Calculated properties

amorphous InGaZnO4 of low density (5.53 g/cm³), O atom (bonded to 3 In and 1 Zn; 3.37 Å from the defect) at an O vacancy (charge +2; the missing O was bonded to 1 In, 1 Ga and 1 Zn; nearest metals Zn at 2.4 Å, In at 2.5 Å, Ga at 2.7 Å, Zn at 3.0 Å and In at 3.2 Å)
functional: LAK on r2SCAN geometries
remark: such values missed their lab check; a learned potential made the glass
¹⁷O quadrupolar coupling constant C_Q: -1.66 MHz